{"compound": "low-density amorphous InGaZnO4 (5.53 g/cm³)", "system": "O atom (neighbours Ga at 1.85 Å (which has 4 O), Zn at 1.96 Å (4 O), In at 2.18 Å (5 O), Ga at 2.34 Å (4 O); 2.41 Å from the defect) at an O vacancy holding one H (charge +1; as H on metal; the missing O was bonded to 1 In, 1 Ga and 2 Zn; nearest metals Ga at 1.9 Å, Zn at 2.0 Å, In at 2.3 Å, Zn at 2.6 Å and Ga at 3.5 Å)", "method": "HSE06 ΔSCF on r2SCAN geometries", "remark": "not checked against measurements; a learned potential made the glass; without the cell's charged background, about 0.2 eV higher per unit of positive charge", "core-level O 1s binding-energy shift (relative to its element's mean in the defect-free film) [eV]": 0.10}
{"compound": "silanol-terminated SiO2 (α-cristobalite, (101) face) with 4.9 single ≡Si–OH sites per nm²", "system": "O atom (in C8H21HfN2O2; bonded to H and C; accepting 2 H bonds from O, donating an H bond to O) of the adsorbed product of the step O-Hf(NEtMe)3* + glycol → O-Hf(NEtMe)2(OCH2CH2OH)* + HNEtMe (earlier: Hf(NEtMe)4 binds at O-H and loses NEtMe as HNEtMe), coverage 0.61 per nm²", "method": "r2SCAN ΔSCF on r2SCAN+rVV10 geometries", "remark": "not checked against measurements; the product may have lower forms", "core-level O 1s binding-energy shift (relative to O bonded to H and C in gaseous glycol, the mean over its unlike such atoms) [eV]": 0.20, "initial-state part of the O 1s shift (relative to O bonded to H and C in gaseous glycol, the mean over its unlike such atoms) [eV]": 1.59, "final-state (screening) part of the O 1s shift (relative to O bonded to H and C in gaseous glycol, the mean over its unlike such atoms) [eV]": -1.39}